Simulation summary

Q: What does hybrid DFT (HSE06) give for ZrVGa (space group P4/nmm)?
A: The V/N is 17.1 Å³ per atom.

Task: estimate the BLYP result for trigonal Sn<sub>2</sub>AuNi<sub>2</sub> (space group P3m1) (at 9 gigapascals).
Answer: electronic DOS in a window of about ±0.2 eV centered on the Fermi energy 0.433 states/eV per atom

Q: What does SevenNet-0 (machine-learned potential) give for tetragonal Li<sub>2</sub>KSbS<sub>4</sub> (space group I-42m)?
A: The ΔE<sub>f</sub> is -0.87 eV atom⁻¹.

Q: What does DFT (PBEsol) give for ZrFeRhGa (space group F-43m)?
A: The bulk elastic modulus is 198 GPa.